Computed values

Crystal & Symmetry & Case & Theory & Result \\
\hline
WBi5Ag18Se18 & P1 & - & r²SCAN & total magnetic moment per atom 0.00 μB per atom \\
HfTaB4 & P6/mmm & (0001) surface, slab: large & the study of adsorption in BEEF-vdW (on RPBE's structures) & BEEF-vdW ensemble uncertainty in the H adsorption energy 0.09 eV \\